Computed values

Compound & Space group & Functional & Remark & Formation enthalpy [eV atom⁻¹] \\
\hline
Ga₆PNSb₄ & #21 & PBEsol & - & -0.03 \\
AsSeI & P3m1 & RPA@r2SCAN & doubtful: it includes the strain energy of another functional's geometry & -0.19 \\
Ti₄TaCu₃ & #123 & r2SCAN & - & -0.02 \\
CuSi & Pm-3m & LDA & - & 0.29 \\